Computed values

According to mBEEF, monoclinic double perovskite Sr2CrSbO6 [C2/m] (magnetic ordering: UUD) has a magnetic moment per atom of 0.10 μ_B/atom. According to BEEF-vdW, tetragonal MnNiGa4 [P4/mmm] (lattice fixed to that of MnNiSi4) has a magnetic moment per atom of 0.31 μ_B/atom. According to MS2, cubic K2HfRuO6 [Fm-3m] has a magnetic moment per atom of 0.19 μ_B/atom. According to PBEsol, orthorhombic VFeCoNi [Pmmm] (lattice fixed to that of VFeCoAg) (remark: doubtful) has a magnetic moment per atom of 0.46 μ_B/atom.